Computed values

According to r2SCAN, YCoSn₃ (space group Cmmm, no. 65) has an Y 4d PDOS per atom integrated over occupied states of 2.1, a band center ε_4d − EF of occupied Y states of -2.27 eV, a Co 3d PDOS per atom integrated over occupied states of 8.1, a band center ε_3d − EF of occupied Co states of -1.48 eV, a Sn 5s PDOS per atom integrated over occupied states of 1.4 and a band center ε_5s − EF of occupied Sn states of -7.75 eV.

At the r2SCAN level, Pt₂AgIn₄ (space group R3̄m, no. 166) shows a Pt 5d PDOS per atom integrated over occupied states of 9.1, a band center ε_5d − EF of occupied Pt states of -3.38 eV, an Ag 4d PDOS per atom integrated over occupied states of 9.8, a band center ε_4d − EF of occupied Ag states of -4.86 eV, an In 5s PDOS per atom integrated over occupied states of 1.2 and a band center ε_5s − EF of occupied In states of -5.49 eV.

At the r2SCAN level, La2PtCu3Sn4 (space group P-4m2) shows a density of 8.65 g/cm3.

At the r2SCAN level, Mn₂Pd₃Ga (space group Cmmm, no. 65) shows a Bader volume averaged over Mn sites of 11.5 Å^3, a Bader volume averaged over Pd sites of 17.7 Å^3 and a Bader volume averaged over Ga sites of 12.2 Å^3.

At the r2SCAN+rVV10 shifted to the HSE06 gap level, C₁₈H₁₇BrN₂O₂ (space group P2₁, no. 4) shows a long-wavelength index of refraction of 1.81, a high-frequency dielectric constant ε∞ of 3.28, an index of refraction n for 589 nm light of 1.86, a long-wavelength birefringence of 0.206, a 589 nm birefringence of 0.235 and an Abbe number Vd of 21.

At the r2SCAN level, LaUZn₂Sb₂O₂ (space group P4mm, no. 99) shows a Sb 5p PDOS per atom integrated over occupied states of 4.3, a VBM-referenced center of mass of the occupied Sb 5p partial DOS of -3.30 eV, an O 2p PDOS per atom integrated over occupied states of 4.7 and a VBM-referenced center of mass of the occupied O 2p partial DOS of -5.29 eV.

At the r2SCAN level, Sc₂Pd₃Ga (space group P3̄m1, no. 164) shows a minimum palladium–gallium bond distance d_min of 2.68 Å and a minimum scandium–palladium bond distance d_min of 2.72 Å.

At the r2SCAN level, Ag₃TeS (space group R3̄, no. 148) shows a NN S–S separation of 2.08 Å, a minimum silver–sulfur bond distance d_min of 2.56 Å and a minimum silver–tellurium bond distance d_min of 2.82 Å.